First-principles data

Q: What does PBEsol ΔSCF on r2SCAN+rVV10 geometries give for a C atom (bonded to 3 H and C; one of 9 alike) of intact adsorbed Al(tBu)3 on (101) surface of α-cristobalite SiO2 with a single-silanol density of 4.9 nm⁻² (coverage 0.61 per nm²) (remark: not checked against measurements)?
A: The core-level C 1s binding-energy shift (relative to C bonded to 3 H and C in gaseous Al(tBu)3, a mean over 9 such atoms) is -0.88 eV.

Task: estimate the DFT-r2SCAN result for Cr substituting for Al in Al3 Ni2 in P-3m1 (the lowest of the inequivalent sites, rich limits set by the pure elements or spontaneous vacancies, ignoring other compounds) (remark: not checked against measurements).
Answer: solution energy (Ni-rich, Cr from bulk Cr) 0.81 eV and solution energy (Al-rich, Cr from bulk Cr) 1.88 eV

Q: What does LAK ΔSCF on r2SCAN geometries give for a Zn atom (neighbours O at 1.87, 1.87 and 1.93 Å; nearest metal In at 3.04 Å; 2.4 Å from the defect) at an O vacancy (charge +2; the missing O was bonded to 2 In and 2 Zn; nearest metals Zn at 2.4 Å, In at 2.5 Å, Zn at 2.7 Å, In at 2.8 Å and Zn at 2.9 Å) in amorphous In-Zn mixed oxide with a molar In-to-Zn ratio of 1:1 (remark: not checked against measurements; a learned potential made the glass; without the cell's charged background, about 0.2 eV higher per unit of positive charge)?
A: The core-level Zn 2p binding-energy shift (relative to its element's mean in the defect-free film) is 0.93 eV.

Task: estimate the LDA on PBEsol geometries result for antisite disorder in Al2 La1 in Fd-3m (long-range order parameter 0.76, where 1 is ordered and 0 random) (remark: from only two cells; the lattice partly rebuilt itself on relaxing).
Answer: density of states at the Fermi level 0.63 states/(eV atom) and energy above the perfect crystal 0.147 eV/atom

Q: What does PBEsol ΔSCF on r2SCAN+rVV10 geometries give for a surface O atom (bonded to 2 H and 3 Mg; donating an H bond to Cl, donating an H bond to O; 0.2 Å above the adsorbate-free surface's top heavy atom) beside intact adsorbed BCl3 on OH-terminated MgO(111) with a bridging OH density of 13.1 nm⁻² (coverage 1.09 per nm²) (remark: its lab check passed, but had no case like this; a bond of the surface opens)?
A: The core-level O 1s binding energy (from the vacuum level of the adsorbate-free surface, calibrated to one measured line) is 536.24 eV and the core-level O 1s binding-energy shift (relative to the substrate's own line) is 3.87 eV.

Q: What does LDA on PBEsol geometries give for randomly placed interstitial O atoms in Si2 V1 in P6222 (5.8 per 100 lattice sites, begun with parallel moments) (remark: the interstitials may not be on their most stable site; not fully relaxed)?
A: The mean size of an atom's magnetic moment is 0.00 μB and the largest size of an atom's magnetic moment is 0.05 μB.

Q: What does DFT-HSE06 give for Cu interstitial migration in cubic GaSb (path: the lowest for long-range travel, charge +1) (remark: a rival form or path lies close; not checked against measurements)?
A: The lowest principal value of the saddle's elastic dipole less the ground state's orientation average (positive if it expands the crystal) is -1.7 eV, the middle principal value of the saddle's elastic dipole less the ground state's orientation average (positive if it expands the crystal) is -1.5 eV and the highest principal value of the saddle's elastic dipole less the ground state's orientation average (positive if it expands the crystal) is -1.5 eV.

Q: What does r2SCAN-D4//ωB97X-D3(BJ) give for the gas-phase reaction Ru(C2H5)Cp(CO)2 + TiCl4 → RuCpCl(CO)2 + Ti(C2H5)Cl3 (remark: not checked against measurements)?
A: The reaction enthalpy at 298 K is 72.4 kJ/mol.

Q: What does LDA on r2SCAN+rVV10 geometries give for a free-standing (001) film of 6 cation layers cut from polar orthorhombic (Pca21) ZrO2 (polar axis c, 1×2 cell, with 2 × (OH⁻ added on the positive face and H⁺ added on the negative face), doped with 1 Y for Zr and 1 interstitial H per 53 Å² cell, dopants in the middle layers) (remark: not checked against measurements; sensitive to the arrangement of H; its sign can depend on which middle layer the dopants took)?
A: The change on doping in the vacuum-level step (polarization's positive face minus polarization's negative face) is -0.06 eV.

Task: estimate the DFT-r2SCAN result for Al2 Cu1 in I4/mcm (C16 structure, in tension along [110], other stresses relaxed).
Answer: volume change (at 1% tensile strain) 0.5 % and volume change (at 2.5% tensile strain) 1.3 %

Q: What does r2SCAN+rVV10 on r2SCAN geometries give for an extra Ti atom in OSG (SiCOH) in which one quarter of the bridges are CH2 (charge +1, Fermi level at mid-gap, mean over cells' lowest sites) (remark: not checked against measurements; the glass is a bond-switching model)?
A: The solution energy (against bulk Ti) is 1.39 eV and the solution energy (against a free Ti atom) is -3.49 eV.

Task: estimate the G0W0@ωB97X-D3(BJ)//ωB97X-D3(BJ) result for gaseous YCl3(py) (name: trichloro(pyridine)yttrium) (remark: not checked against measurements).
Answer: binding energy of occupied level 19 (counted from the highest, with levels of like energy grouped) 26.6 eV, binding energy of occupied level 20 (counted from the highest, with levels of like energy grouped) 30.6 eV and binding energy of occupied level 21 (counted from the highest, with levels of like energy grouped) 32.9 eV

Q: What does HSE06 on r2SCAN geometries give for an O atom (neighbours Zn at 2.00 Å (which has 4 O), Zn at 2.00 Å (3 O), Zn at 2.14 Å (4 O), In at 2.22 Å (6 O); 3.25 Å from the defect) at an O vacancy (charge 0; the missing O was bonded to 4 Zn; nearest metals Zn at 1.6 Å, Zn at 1.8 Å, Zn at 1.8 Å, Zn at 2.2 Å and Zn at 2.7 Å) in amorphous In-Zn mixed oxide with a molar In-to-Zn ratio of 1:5 (remark: such values missed their lab check; a learned potential made the glass; it may ionize in a larger cell)?
A: The quadrupole coupling C_Q of ¹⁷O is 0.96 MHz and the field-gradient asymmetry η is 0.52.

Q: What does r2SCAN on r2SCAN+rVV10 geometries give for a surface O atom (bonded to H and 3 Al; donating an H bond to O; 0.1 Å above the adsorbate-free surface's top heavy atom) beside reacted acetic acid (split into C2H3O2 (on Al) and H (on O)) on clean α-Al2O3(1-102) slab (coverage 0.82 per nm²) (remark: other products may be lower)?
A: The Bader charge of O (ground state) is -1.52 e and the Bader charge of O (with the core hole, counting its charge) is -0.92 e.

Task: estimate the rev-vdW-DF2 result for the reaction AlH3(N(CH3)3)* → AlH2(N(CH3)3)* + H* on Al/Ni-terminated NiAl(110) precovered with 3.2 PF3 per nm² (0.94 nm² cell) (remark: this method missed its lab check on clean surfaces' barriers).
Answer: activation barrier from the adsorbed reactant 0.01 eV, energy of the transition state relative to the gas-phase reactant -2.06 eV and energy of the transition state less that on the clean surface, both relative to the gas -0.21 eV

Task: estimate the DFT-HSE06 result for Al on Si's site next to Se on Si's site in diamond cubic Si in Fd-3m (charge 0, spin 1/2, about C3v symmetry, nucleus: Se with 3 Si at 2.50 to 2.51 Å and 1 Al at 2.55 Å, part of the defect, 2.5 Å from the atom with the most spin) (remark: probably depends on the cell's size; the isotropic part lacks core polarization; in a test radical the isotropic part was over 25% off the all-electron value).
Answer: principal ⁷⁷Se hyperfine value (smallest in size) 1353 MHz, principal ⁷⁷Se hyperfine value (middle in size) 1353 MHz and principal ⁷⁷Se hyperfine value (largest in size) 1404 MHz

Task: estimate the r2SCAN-D4//ωB97X-D3(BJ) result for the In(CH2)(CH3)2 + HF abstraction channel of the gas-phase F + In(CH3)3 reaction (remark: the same calculation in ωB97M-V missed its lab check on activation energies; the saddle lies below the separated products).
Answer: activation enthalpy at 298 K (from separated reactants, doublet path) -194.5 kJ/mol

Q: What does LAK ΔSCF on r2SCAN geometries give for an N atom (bonded to 6 Ti at 2.09 to 2.17 Å; 2.9 Å from the defect's centre; 2.1 Å into the electrode from the electrode's outer plane against the amorphous HfO2) at O on N's site (in the electrode's outer plane against the amorphous HfO2) in a stack of a-HfO2/a-SiO2 between TiN(001) electrodes with 1.7 extra O atoms per nm² (remark: atoms' shifts narrowly missed their lab check; one small model of the interface; the stack has a lower, rebuilt form)?
A: The core-level N 1s binding-energy shift (relative to the same atom without the defect) is 0.08 eV.

Q: What does DFT-r2SCAN give for Ag in Fm-3m (in shear on (111) along [-1-12], other stresses relaxed)?
A: The distance between the Ag-Ag neighbours that the load stretches most (at 0% shear strain) is 2.903 Å, the distance between the Ag-Ag neighbours that the load stretches most (at 1.4% shear strain) is 2.912 Å, the distance between the Ag-Ag neighbours that the load stretches most (at 3.5% shear strain) is 2.927 Å, the distance between the Ag-Ag neighbours that the load stretches most (at 7% shear strain) is 2.958 Å and the distance between the Ag-Ag neighbours that the load stretches most (at 10.5% shear strain) is 2.996 Å.

Q: What does r2SCAN ΔSCF on r2SCAN+rVV10 geometries give for a C atom (in C8H18N2W; bonded to N and 3 C; one of 2 alike) of the adsorbed product of the step O-H* + O-W(NtBu)2(NMe2)* → (O)2W(NtBu)2* + HNMe2 (earlier: W(NtBu)2(NMe2)2 binds at O-H and loses NMe2 as HNMe2) on amorphous InGaZnO4 bearing 6.9 OH groups per square nanometer (coverage 0.86 per nm²) (remark: its lab check passed, but had no case like this; one small patch, and a learned potential made the glass; the surface is metastable, as it has a lower form; the product may have lower forms)?
A: The core-level C 1s binding energy (from the vacuum level of the adsorbate-free surface, calibrated to one measured line) is 290.82 eV.

Q: What does r2SCAN+rVV10 give for a slab model of the orthorhombic Pca21 HfO2 (100) surface (free-standing, 6 cation layers) (polar axis c, 1×2 cell, bare, doped with 1 La for Hf and 1 F for O per 51 Å² cell, dopants in the outermost cation layer) (remark: not checked against measurements; the doped film is only metastable)?
A: The mean change on doping in the bond vectors of cation layer 1 (counted from the face near the dopants) is 0.33 Å, the mean change on doping in the bond vectors of cation layer 2 (counted from the face near the dopants) is 0.11 Å, the mean change on doping in the bond vectors of cation layer 3 (counted from the face near the dopants) is 0.02 Å, the mean change on doping in the bond vectors of cation layer 4 (counted from the face near the dopants) is 0.01 Å, the mean change on doping in the bond vectors of cation layer 5 (counted from the face near the dopants) is 0.01 Å and the mean change on doping in the bond vectors of cation layer 6 (counted from the face near the dopants) is 0.00 Å.

Q: What does r2SCAN+rVV10//rev-vdW-DF2 give for the surface reaction SiH3CH3_ad → SiH2CH3_ad + H_ad on Si-terminated Mo3Si(110) in the presence of 5.9 coadsorbed I per nm² (1.35 nm² cell) (remark: not checked against measurements)?
A: The reaction energy (each species adsorbed separately) is 0.16 eV.

Task: estimate the r2SCAN+rVV10 result for barium and niobium co-doped o-Hf0.5Zr0.5O2 (Pbcn), dopant contents 6.25% Ba and 12.5% Nb of cation sites (stress-free, one quasi-random Hf13Zr13Nb4Ba2O64 cell).
Answer: mean Bader charge of Nb 2.88 e, mean Bader charge of Hf 2.73 e, mean Bader charge of Zr 2.69 e, mean Bader charge of Ba 1.57 e and mean Bader charge of O -1.33 e

Task: estimate the optB88-vdW//rev-vdW-DF2 result for the reaction SiH3CH3* → SiH2CH3* + H* on Si-terminated C54-TiSi2(111) precovered with 3.9 (Cp) per nm² (1.82 nm² cell) (remark: the same calculation in rev-vdW-DF2 missed its lab check on clean surfaces' barriers; the layer has a lower arrangement that the search missed; it binds differently on the clean surface; the clean surface's cell may differ in width; the clean surface's value is doubtful).
Answer: energy of the transition state less that on the clean surface, both relative to the gas 0.96 eV

Q: What does DFT-HSE06 give for Sb substituting for Si complexed with P substituting for Ge in zinc-blende Si0.5Ge0.5 (an ordered alloy, charge +1, spin 1/2, about C3v symmetry, nucleus: Si with 4 Ge at 2.38 to 2.40 Å, 6.44 Å from the atom with the most spin, mean of 3 alike) (remark: rough, as it's sensitive to the k-mesh; the isotropic part lacks core polarization)?
A: The isotropic ²⁹Si hyperfine coupling a is -16.5 MHz and the axial ²⁹Si hyperfine coupling b (A∥ = a + 2b) is -1.22 MHz.

Task: estimate the RPBE on r2SCAN geometries result for Pd interstitial in a-WSi2 (relaxed from the largest voids, mean over sites) (remark: the same calculation in r2SCAN missed its lab check; a learned potential made the glass; other atoms move most in some hops; single hops understate the barrier to diffusion).
Answer: barrier of the easiest single hop 0.83 eV and solution energy at the easiest hop's saddle (against bulk Pd) -0.15 eV

Task: estimate the r2SCAN on HSE06 geometries result for Nb on Hf's site next to a vacancy of O in monoclinic HfO2 in P21/c (charge -1, spin 1, on the O site with 4 Hf at a mean 2.20 Å, about C1 symmetry, nucleus: O with 3 Hf at 2.14 to 2.17 Å and 1 Nb at 2.24 Å, 2.24 Å from the atom with the most spin) (remark: the sign means little, as η is near 1).
Answer: quadrupole coupling eQVzz/h of ¹⁷O 0.56 MHz

Q: What does r2SCAN+rVV10 give for a single Re adatom on β-Si3N4(10-10) with 4.5 NH2 and 4.5 NH per nm² (unreacted with the surface) (remark: this method missed its lab check)?
A: The binding energy against the free atom (positive if bound) is 0.76 eV.

Task: estimate the DFT-r2SCAN result for C diffusion in the Mo bulk (remark: this method missed its lab check).
Answer: activation energy including any defect formation 1.32 eV

Task: estimate the r2SCAN on HSE06 geometries result for Co substituting for Si in sinoite (Si2N2O) (charge -1, spin 2, about C1 symmetry, nucleus: Si with 1 O at 1.59 Å and 3 N at 1.73 to 1.74 Å, 3.16 Å from the atom with the most spin).
Answer: net spin on the atom (in its Voronoi cell) 0.014 electrons

Task: estimate the DD-PBE0 on HSE06 geometries result for Al substituting for Y in cubic Y2O3 in Ia-3 (charge +2, spin 1, on the Y site with 6 O at a mean 2.28 Å, about C2 symmetry, nucleus: O with 4 Y at 2.22 to 2.38 Å, 2.74 Å from the atom with the most spin, mean of 2 alike) (remark: the sign means little, as η is near 1).
Answer: quadrupole coupling eQVzz/h of ¹⁷O -1.03 MHz

Task: estimate the HSE06 ΔSCF on r2SCAN geometries result for an In atom (with a share of the trapped electrons; neighbours O at 2.08, 2.23, 2.41 and 2.51 Å; nearest metal Ga at 2.69 Å; 1.58 Å from the defect) at an O vacancy holding one H (charge -1; as H on metal; the missing O was bonded to 1 In and 2 Ga; nearest metals Ga at 1.5 Å, In at 1.6 Å, Ga at 2.3 Å, Ga at 3.3 Å and In at 3.4 Å) in amorphous In-Ga oxide (In:Ga = 1:2) (remark: not checked against measurements; a learned potential made the glass; metals trap two of the electrons, and in HSE06 such forms are almost never as stable as charge +1; without the cell's charged background, about 0.2 eV higher per unit of positive charge).
Answer: core-level In 3d binding-energy shift (relative to its element's mean in the defect-free film) -0.34 eV